| Formula | Symmetry | Functional | per-atom electron population of the occupied Nb(4d) states | Occupied Nb 4d band center relative to the valence band maximum [eV] | per-atom electron population of the occupied Se(4p) states | Occupied Se 4p band center relative to the valence band maximum [eV] | per-atom electron population of the occupied O(2p) states | Occupied O 2p band center relative to the valence band maximum [eV] |
|---|---|---|---|---|---|---|---|---|
| NbSeO5 | P1 | r²SCAN+rVV10 | 2.6 | -3.36 | 1.7 | -5.55 | 4.8 | -2.59 |